Calculated properties

| Compound | System | Functional | Length of the new Si-O bond in the product [Å] |
|---|---|---|---|
| α-cristobalite SiO2(101) with 4.9 single silanols per nm² | reaction O-SiMe3* + Si2Cl6 → O-Si(SiCl3)Cl2* + SiMe3Cl (inhibitor's displacement; following O-H* + SiMe3(NMe2) → O-SiMe3* + HNMe2; the grafted Si is bonded to one O of the surface; SiCl3 = trichlorosilyl), 1.63 nm² cell | r2SCAN+rVV10 | 1.61 |